{"formula": "reaction Ru(Me-amd)2(CO)2* → Ru(CH3NC(CH3)NCH2)(Me-amd)(CO)2* + H* on Ru(0001) precovered with 12.6 Si per nm²", "case": "1.59 nm² cell, Me-amd: N,N'-dimethylacetamidinate", "xc": "rev-vdW-DF2", "remark": "this method missed its lab check on clean surfaces' barriers; the layer has a lower arrangement that the search missed; the surface itself rearranges; the search may have missed a lower arrangement of the layer; the clean surface was searched harder than the layer; it binds differently on the clean surface; the clean surface's cell may differ in width", "ΔΔE_TS (covered − clean, each vs. gas phase) [eV]": 3.95}
{"formula": "the reaction RhCl(PF3)2* + Si* → Rh(PF3)2* + SiCl* on Rh(211) precovered with 4.5 Si per nm²", "case": "1.78 nm² cell", "xc": "rev-vdW-DF2", "remark": "this method missed its lab check on clean surfaces' barriers; the clean surface was searched harder than the layer; the clean surface's cell may differ in width", "ΔΔE_TS (covered − clean, each vs. gas phase) [eV]": -0.05}
{"formula": "reaction Ir(EtCp)(cod)* → Ir(cod)* + (EtCp)* on Ir(211) precovered with 7.7 CO per nm²", "case": "1.82 nm² cell, cod: 1,5-cyclooctadiene", "xc": "r²SCAN+rVV10//rev-vdW-DF2", "remark": "the same calculation in rev-vdW-DF2 missed its lab check on clean surfaces' barriers; the clean surface was searched harder than the layer; DFT didn't follow the whole path; it binds differently on the clean surface", "ΔΔE_TS (covered − clean, each vs. gas phase) [eV]": 3.17}
{"formula": "CH₃OH* → CH₂OH* + H* on Mo(110) already carrying 2.9 × 10¹⁴ (CH₃)₃CN/cm²", "case": "surface cell area 1.75 nm²", "xc": "RPBE//rev-vdW-DF2", "remark": "the clean surface's cell may differ in width", "ΔΔE_TS (covered − clean, each vs. gas phase) [eV]": 0.82}
{"formula": "reaction Ni(CH2CHCH2)(Cp)* → Ni(CH2CHCH)(Cp)* + H* on Ni-terminated δ-Ni2Si(100) (axes b < a < c) precovered with 5.7 CH3 per nm²", "case": "surface cell area 1.05 nm²", "xc": "r²SCAN+rVV10//rev-vdW-DF2", "remark": "the same calculation in rev-vdW-DF2 missed its lab check on clean surfaces' barriers; the layer rearranges into a higher form than its reference, and a lower one may exist; it binds differently on the clean surface", "ΔΔE_TS (covered − clean, each vs. gas phase) [eV]": 3.34}
{"formula": "reaction NiCp(NO)* → Ni(Cp)* + NO* on Al/Ni-terminated NiAl(110) precovered with 22.4 Ni per nm²", "case": "surface cell area 0.94 nm²", "xc": "RPBE//rev-vdW-DF2", "remark": "the surface itself rearranges; the layer rearranges into a higher form than its reference, and a lower one may exist; it binds differently on the clean surface", "ΔΔE_TS (covered − clean, each vs. gas phase) [eV]": -1.85}
{"formula": "elementary step SiH₄* → SiH₃* + H* on the Si termination of NbSi₂(101̄2) at 16.3 nm⁻² F precoverage", "case": "surface cell area 1.53 nm²", "xc": "optB88-vdW//rev-vdW-DF2", "remark": "the same calculation in rev-vdW-DF2 missed its lab check on clean surfaces' barriers; the layer has a lower arrangement that the search missed; the surface itself rearranges; the layer rearranges into a higher form than its reference, and a lower one may exist; may include a further rebuilding of the surface; it binds differently on the clean surface", "ΔΔE_TS (covered − clean, each vs. gas phase) [eV]": 2.00}
{"formula": "reaction Si₂Cl₆* → SiCl₂SiCl₃* + Cl* on Si-terminated Mo₃Si(110) precovered with 7.4 Cl per nm²", "case": "surface cell area 1.35 nm²", "xc": "optB88-vdW//rev-vdW-DF2", "remark": "the same calculation in rev-vdW-DF2 missed its lab check on clean surfaces' barriers; the barrier may be too high, as the path starts above the reactants' lowest state; the layer rearranges into a higher form than its reference, and a lower one may exist; it binds differently on the clean surface; the clean surface's value is doubtful", "ΔΔE_TS (covered − clean, each vs. gas phase) [eV]": 2.27}
{"formula": "dissociation of adsorbed SiHCl₃ into SiHCl₂* and Cl* on Si-terminated NiSi₂(111) bearing 1.7 PF₃ per nm²", "case": "surface cell area 1.15 nm²", "xc": "RPBE//rev-vdW-DF2", "remark": "DFT didn't follow the whole path; it binds differently on the clean surface", "ΔΔE_TS (covered − clean, each vs. gas phase) [eV]": -0.13}
{"formula": "reaction AlI* → Al* + I* on Al/Co-terminated CoAl(110) precovered with 5.5 P per nm²", "case": "surface cell area 0.91 nm²", "xc": "RPBE//rev-vdW-DF2", "remark": "the clean surface's value is doubtful", "ΔΔE_TS (covered − clean, each vs. gas phase) [eV]": 0.80}
{"formula": "the reaction H2* → 2 H* on Co/Si-terminated CoSi(100) precovered with 17.9 H per nm²", "case": "1.17 nm² cell", "xc": "RPBE//rev-vdW-DF2", "remark": "getting through the layer probably has a higher barrier; it binds differently on the clean surface", "ΔΔE_TS (covered − clean, each vs. gas phase) [eV]": 0.32}
{"formula": "dissociation of adsorbed Al(CH₃)₂Cl into Al(CH₃)₂* and Cl* on Al-terminated RuAl(100) bearing 6.5 CH₃ per nm²", "case": "surface cell area 1.07 nm²", "xc": "RPBE//rev-vdW-DF2", "remark": "the saddle has no imaginary mode on a rigid slab; the layer rearranges into a higher form than its reference, and a lower one may exist; it binds differently on the clean surface", "ΔΔE_TS (covered − clean, each vs. gas phase) [eV]": 3.02}
{"formula": "reaction CuI* + H* → Cu* + HI* on Al-terminated θ-CuAl2(001) precovered with 19.2 H per nm²", "case": "surface cell area 1.46 nm²", "xc": "optB88-vdW//rev-vdW-DF2", "remark": "the same calculation in rev-vdW-DF2 missed its lab check on clean surfaces' barriers; the layer rearranges into a higher form than its reference, and a lower one may exist; the path's real top is probably higher; only an estimate, as no saddle converged; the clean surface's value is doubtful", "ΔΔE_TS (covered − clean, each vs. gas phase) [eV]": -0.17}
{"formula": "SiH₃CH₃* → CH₃* + SiH₃* on CH₂CHCH₂-precovered (1.7 nm⁻²) Ni/Si-terminated NiSi(111)", "case": "surface cell area 1.16 nm²", "xc": "rev-vdW-DF2", "remark": "this method missed its lab check on clean surfaces' barriers; the clean surface was searched harder than the layer; it binds differently on the clean surface", "ΔΔE_TS (covered − clean, each vs. gas phase) [eV]": -0.42}
{"formula": "reaction TiCpCl3* → TiCpCl2* + Cl* on Si-terminated C54-TiSi2(111) precovered with 13.9 H per nm²", "case": "surface cell area 1.36 nm²", "xc": "optB88-vdW//rev-vdW-DF2", "remark": "the same calculation in rev-vdW-DF2 missed its lab check on clean surfaces' barriers; the surface itself rearranges; may include a further rebuilding of the surface; it binds differently on the clean surface", "ΔΔE_TS (covered − clean, each vs. gas phase) [eV]": 0.32}
{"formula": "reaction Rh(CH2CHCH2)(CO)2* → Rh(CH2CHCH2)(CO)* + CO* on Si-terminated MnP-type RhSi(011) (axes b < a < c) precovered with 7.6 I per nm²", "case": "surface cell area 1.58 nm²", "xc": "rev-vdW-DF2", "remark": "this method missed its lab check on clean surfaces' barriers; it binds differently on the clean surface; the clean surface's value is doubtful", "ΔΔE_TS (covered − clean, each vs. gas phase) [eV]": 2.86}
{"formula": "the reaction Al(CH3)3* → Al(CH3)2* + CH3* on Al/Sc-terminated Al3Sc(111) precovered with 2.5 Me-amd per nm²", "case": "2.03 nm² cell, Me-amd: N,N'-dimethylacetamidinate", "xc": "optB88-vdW//rev-vdW-DF2", "remark": "the same calculation in rev-vdW-DF2 missed its lab check on clean surfaces' barriers; the barrier may be too high, as the path starts above the reactants' lowest state; the surface itself rearranges; the layer rearranges into a higher form than its reference, and a lower one may exist; the clean surface's cell may differ in width", "ΔΔE_TS (covered − clean, each vs. gas phase) [eV]": 0.33}
{"formula": "reaction Mo(CO)₆* → Mo(CO)₅* + CO* on Si-terminated tetragonal MoSi₂(112) precovered with 4.8 CH₃ per nm²", "case": "surface cell area 1.65 nm²", "xc": "optB88-vdW//rev-vdW-DF2", "remark": "the same calculation in rev-vdW-DF2 missed its lab check on clean surfaces' barriers; the surface itself rearranges; the layer rearranges into a higher form than its reference, and a lower one may exist; it binds differently on the clean surface", "ΔΔE_TS (covered − clean, each vs. gas phase) [eV]": 2.03}